rhombohedral YZrP₂ [R-3m] | DFT-PBEsol | average volume per atom 19.7 Å³ per atom
monoclinic WAlO₄ [C2/m], (010) plane strained biaxially by +1% | DFT-PBEsol | computed energy band gap 1.03 eV
CoB [Pnma] | r2SCAN+rVV10 | N(E) within ~0.2 eV of EF 0.186 states/eV per atom
tetragonal Sr₄AsBiO [I4mm], cell parameters taken from Sr₄SbBiO | DFT (r2SCAN) | lowest zone-centre optic mode frequency (negative when imaginary) 58.69 1/cm | one-third of the trace of the high-frequency dielectric tensor 7.389 | mean long-wavelength refractive index 2.718
tetragonal Au₃AgCu₂ [P4/mmm] | DFT (LDA) | average volume per atom 14.7 Å³ per atom
In8SnPb [C2/m], -1.6% biaxial strain in the (010) plane | DFT-PBEsol (remark: without LO-TO splitting) | highest phonon wavenumber at q = 0 (without LO–TO splitting) 117 1/cm
GaAl3P3Sb [Pmm2] | optB88-vdW | average volume per atom 23.0 Å³ per atom
orthorhombic Ba₆NaCd₂In₃ [Immm] | BEEF-vdW | N(E) within ~0.4 eV of EF 0.818 states/eV per atom
monoclinic Si₃C₂ [Cm], (001) plane strained biaxially by -0.8% | DFT (r2SCAN) | lowest zone-centre optic mode frequency (negative when imaginary) 166.0 1/cm
tetragonal Ag₂Pt₃Zn [P4/mmm] | PET-OMat-S (machine-learned potential) | E_f -0.18 eV per atom
tetragonal Sc₂HfInC [P4/mmm], +1.5% strain along the [110] axis, no transverse cell relaxation | DFT (r2SCAN) | lowest zone-centre optic mode frequency (negative when imaginary) 115.8 1/cm
rhombohedral BaSrLaRuO₆ [R3] | r2SCAN+rVV10 (remark: not the ground state) | magnetic moment per atom 0.30 μB/atom